First-principles data

An O atom (neighbours Zn at 1.91 Å (which has 4 O), Ga at 1.92 Å (5 O), In at 2.13 Å (6 O)) in amorphous InGaZnO4 quenched at 3 K/ps (defect-free, quenched sample 2, 1 eV broadening, energy scale calibrated to ZnO's measured peak) was studied in LAK with a full core hole on r2SCAN geometries (remark: such values missed their lab check; a learned potential made the glass), where its rising-edge energy at 0.25 Mb in the O K-edge absorption spectrum equals 531.98 eV, its spectral centroid E_c of the oxygen K-edge absorption in the range 528 to 548 eV equals 538.38 eV, its X-ray absorption peak energy E_p (O K edge, 1st of 3 peaks) equals 534.1 eV, its O K-edge XAS peak position (peak 2 of 3) equals 536.3 eV and its O K-edge XANES peak position (peak 3 of 3) equals 540.7 eV.